La-doped wurtzite GaN with La on 8.33% of cation sites, (0001)-oriented film at 0% biaxial strain, single Ga₄₄La₄N₄₈ special quasirandom structure by r2SCAN+rVV10 => volume per cation site 23.98 Å³, c/a ratio 1.616, mean internal parameter u 0.3787, mean in-plane stress (positive if tensile) 0.0 GPa
c-In₂O₃, pair made of the hydrogen interstitial and an aluminum-on-indium substitution, charge +1, C1 symmetry, atom: the defect's Al, with 6 O and 1 H as neighbours by r2SCAN => on-site force constant (stiffest axis, with all other atoms held) 16.2 eV/Å², on-site force constant (middle axis, with all other atoms held) 14.0 eV/Å², on-site force constant (softest axis, with all other atoms held) 10.3 eV/Å²
the gas-phase reaction P(nPr)3 → P(nPr)2 + nPr by PBE0-D3(BJ) => P-C distance to the leaving ligand in the reactant 1.852 Å, total Wiberg-Mayer bond order to the leaving ligand 0.96, relaxed force constant of the bond that breaks 271 N/m, Bader charge on the leaving ligand in the reactant -0.49 e, electronic dissociation energy to unrelaxed fragments 342 kJ/mol
2H-WS₂ (P6₃/mmc), pair made of a vacant sulfur site and a nitrogen-on-sulfur substitution, 2H phase, at the experimental lattice parameters, q = +1 by r2SCAN => Bader charge of W (mean over 3 atoms 1.9 Å from the defect's centre) 1.50 e, Bader charge of S (mean over 6 atoms 3.3 Å from the defect's centre) -0.69 e, Bader charge of S (mean over 6 atoms 3.7 Å from the defect's centre) -0.66 e